DFT results

## HfCrC (P-62m)
r2SCAN results
reflectance (450 nm): 49 %
reflectance (550 nm): 53 %
reflectance (633 nm): 56 %
reflectance (650 nm): 55 %

## Ni9Sn2Sb (P4/mmm)
r2SCAN results
reflectance (450 nm): 48 %
reflectance (550 nm): 62 %
reflectance (633 nm): 68 %
reflectance (650 nm): 69 %